Simulation summary

1. AlGaS3 (space group Pnma): HSE06 calculated direct gap E_g^dir 3.83 eV, calculated density 3.05 g/cc, energy relative to competing phases -16 meV per atom